Calculated properties

At the r2SCAN+rVV10 level, SnSbSe3 (P21/m) shows a tin 5s density of states at the Fermi energy per eV per tin atom of 0.50, a tin 5p density of states at the Fermi energy per eV per tin atom of 0.067, an antimony 5s density of states at the Fermi energy per eV per antimony atom of 0.13, an antimony 5p density of states at the Fermi energy per eV per antimony atom of 0.13 and a selenium 4p density of states at the Fermi energy per eV per selenium atom of 0.48.
According to DFT-r2SCAN, MoPt6Cu (#123) has a molybdenum 4d density of states at the Fermi energy per eV per molybdenum atom of 1.16, a platinum 5d density of states at the Fermi energy per eV per platinum atom of 0.70 and a copper 3d density of states at the Fermi energy per eV per copper atom of 0.22.
According to DFT-r2SCAN, CaLa2Ir9 (#166) has a calcium 3d density of states at the Fermi energy per eV per calcium atom of 0.22, a lanthanum 5d density of states at the Fermi energy per eV per lanthanum atom of 0.21, a lanthanum 4f density of states at the Fermi energy per eV per lanthanum atom of 0.048 and an iridium 5d density of states at the Fermi energy per eV per iridium atom of 0.83.
At the DFT-r2SCAN level, ScAuZn3 (#44) shows a scandium 3d density of states at the Fermi energy per eV per scandium atom of 0.91, a gold 5d density of states at the Fermi energy per eV per gold atom of 0.062 and a zinc 3d density of states at the Fermi energy per eV per zinc atom of 0.007.
At the DFT-r2SCAN level, VMoPt4 (#47) shows a vanadium 3d density of states at the Fermi energy per eV per vanadium atom of 0.71, a molybdenum 4d density of states at the Fermi energy per eV per molybdenum atom of 0.87 and a platinum 5d density of states at the Fermi energy per eV per platinum atom of 0.28.
According to DFT-r2SCAN, SrNi4Sb2 (R-3m) has a strontium 4d density of states at the Fermi energy per eV per strontium atom of 0.18, a nickel 3d density of states at the Fermi energy per eV per nickel atom of 0.66, an antimony 5s density of states at the Fermi energy per eV per antimony atom of 0.019 and an antimony 5p density of states at the Fermi energy per eV per antimony atom of 0.26.
At the DFT-r2SCAN level, ThMgSn (#139) shows a thorium 6d density of states at the Fermi energy per eV per thorium atom of 0.58, a thorium 5f density of states at the Fermi energy per eV per thorium atom of 0.22, a tin 5s density of states at the Fermi energy per eV per tin atom of 0.016 and a tin 5p density of states at the Fermi energy per eV per tin atom of 0.16.
According to DFT-r2SCAN, La3Rh8In (#160) has a lanthanum 5d density of states at the Fermi energy per eV per lanthanum atom of 0.51, a lanthanum 4f density of states at the Fermi energy per eV per lanthanum atom of 0.082, a rhodium 4d density of states at the Fermi energy per eV per rhodium atom of 1.01, an indium 5s density of states at the Fermi energy per eV per indium atom of 0.50 and an indium 5p density of states at the Fermi energy per eV per indium atom of 0.21.